{"formula": "CuAu-ordered AlGaAs2", "xc": "DFT (PBEsol)", "calculated E_gap [eV]": 1.00}
{"formula": "ScAl3N4", "sg": "P-43m", "case": "on the lattice of GaAl3N4", "xc": "DFT (PBEsol)", "calculated E_gap [eV]": 3.20}
{"formula": "VSnS2Se2", "sg": "P3m1", "case": "-0.8% biaxial strain in the (0001) plane", "xc": "PBE+D3(BJ)", "calculated E_gap [eV]": 0.00}
{"formula": "SnZnSe2", "sg": "R-3m", "xc": "PBE+SOC", "calculated E_gap [eV]": 0.00}
{"formula": "Nb2GaCo3", "sg": "P63/mmc", "xc": "DFT-LDA", "calculated E_gap [eV]": 0.00}
{"formula": "TlGa2P3", "sg": "I-4m2", "case": "lattice parameters set to TlIn2P3 values", "xc": "DFT (PBE)", "calculated E_gap [eV]": 0.00}
{"formula": "SnWO5", "sg": "Pmc21", "case": "+2% axial strain in the [001] direction", "xc": "HSE06@PBE", "calculated E_gap [eV]": 3.36}
{"formula": "calcium hydride (CaH2)", "sg": "Pnma", "case": "lattice parameters set to SrH2 values", "xc": "HSE06@PBE", "calculated E_gap [eV]": 4.04}